NbNS (No. 11) was studied in DFT-r2SCAN, where its optical dielectric constant equals 11.88.